Calculated properties

Within r²SCAN-L, monoclinic AsSb2P3 in Cm (remark: doubtful: it includes the strain energy of another functional's geometry) is found to have an excess enthalpy over a mechanical mixture of Cm AsP5 and Cm AsSb5 of 54.13 meV atom⁻¹.

Within r²SCAN+D4, monoclinic AsSb4P in Cm (remark: doubtful: it includes the strain energy of another functional's geometry) is found to have an excess enthalpy over a mechanical mixture of Cm AsP5 and Cm AsSb5 of 21.40 meV atom⁻¹.